First-principles data

DFT-r2SCAN gives YTi2Zn9 (R-3m) a site moments (Y) of 0.05 μB and a site moments (Ti) of 1.07 μB.
r²SCAN+rVV10 gives KAg7Br12 (Im-3) a site moments (Br) of 0.05 μB.
r²SCAN+U predicts that K2TlNpBr6 (P21/c) has a site moments (Np) of 3.77 μB.
r²SCAN+rVV10 predicts that CuNiS4 (C2/c) has a site moments (Cu) of 0.18 μB and a site moments (Ni) of 0.28 μB.